Computed values

We ran HSE06 on the Ar interstitial in ordered Mg0.25Zn0.75Se [P-43m, No. 215] (ordered phase of the alloy) (remark: the guest may have taken a host atom's site) and found that its minimum Ar–Zn interatomic distance in charge state +2 is 2.81 angstrom.